With DFT (PBEsol), we obtain for an atomically thin sheet of Cs2O an ionisation energy of 1.93 eV.

Calculations on an atomically thin sheet of InS with DFT (PBE) yield an ionisation energy of 6.35 eV.

With DFT (PBEsol), we obtain for an atomically thin sheet of GeS an ionisation energy of 4.56 eV.

Calculations on a sheet of AlGa5Se6 (-1.5% biaxial strain in its plane) with DFT (r2SCAN) (remark: doubtful) yield an ionisation energy of 6.11 eV.

With DFT (PBEsol), we obtain for a sheet of AgBiCl4 (+1% uniaxial strain along a shortest lattice vector) an ionisation energy of 6.23 eV.

Calculations on an atomically thin sheet of MoTe2 (under an in-plane biaxial strain of -1%) with DFT (LDA) yield an ionisation energy of 5.11 eV.

Calculations on an atomically thin sheet of GeSb2Te4 with DFT (r2SCAN) (remark: doubtful) yield an ionisation energy of 5.33 eV.

Calculations on an atomically thin sheet of SnO2 with DFT (PBE) yield an ionisation energy of 8.66 eV.